Simulation summary

PtNa₂H₆ in No. 225
functional: SevenNet-l3i5 (machine-learned potential)
average volume per atom: 11.0 Å³/atom

MoV₄Ta in No. 216, neutral point defect Bᵢ, 24-atom host supercell
functional: PBEsol
average DOS within approximately ±0.4 eV of the Fermi level: 0.723 states/eV per atom

NiMnSeTe in No. 156, (11-20)-oriented surface, 3.9 Å thick film
functional: PBEsol
remark: doubtful
WF: 4.73 eV

half-Heusler PdScSb, point defect Ti_Sc, 1/8 substitution
functional: r²SCAN
remark: doubtful
M_tot per cell: 0.333 μB
maximum local spin moment: 0.343 μB

ZrTiN₂ in No. 123, (110)-oriented surface, 11.0 Å thick film
functional: optB88-vdW
remark: doubtful: it includes the strain energy of another functional's geometry
surface energy: 1.58 J m-2

SnGeSi in Ima2, (100) surface, 8.2 Å film, hydrogen-capped
functional: PBE
computed energy gap: 0.96 eV

GeSi₈C₃ in No. 8, neutral point defect v_C (site 2 of 3), 36-atom host supercell
functional: PBE
displacement d_max of the most displaced host atom: 0.563 Å

Ni3RhCu2Al2 in Fmm2
functional: RPBE
average DOS within approximately ±0.4 eV of the Fermi level: 0.694 states/eV per atom

Al₅N₂P₂As in No. 160, (11-20)-oriented surface, 7.1 Å thick film
functional: PBEsol
surface energy: 0.43 J m-2

silicon in No. 206, (110)-oriented surface, 9.4 Å layer with hydrogen surface passivation
functional: PBE
electron affinity: 4.00 eV

In4Se3S in Pmn21
functional: r2SCAN+D4
remark: doubtful: it includes the strain energy of another functional's geometry
formation energy: -0.68 eV per atom

KLuS2 in R-3m, (11-20) surface, 6.0 Å film
functional: r²SCAN
surface energy: 0.86 J m-2

beta-cobalt, (110)-oriented surface, 9.8 Å thick film
functional: PBE
remark: doubtful
average DOS within approximately ±0.2 eV of the Fermi level: 2.683 states/eV per atom

A15 niobium-germanium, point defect Bi_Ge, 1/8 substitution
functional: PBE
ΔE_sub: 1.35 eV

BiSb3Se2Te4 in Cm, sheet, 2 layers
functional: PBE+D3(BJ)
ionization potential: 4.85 eV

Ni₂Co₃Si₁₀ in No. 2, point defect Mn_Ni, 1/4 substitution
functional: r²SCAN
average DOS within approximately ±0.4 eV of the Fermi level: 0.316 states/eV per atom